First-principles data

- α-AlF3(01-12) at its sixfold site, reaction Al(OH)2* + F* → Al vacancy + AlF(OH)2(g) at a top Al atom (originally bonded to 6 F), 1.92 nm² cell: r2SCAN+rVV10 (remark: not checked against measurements) energy required for desorption of the etch product 6.47 eV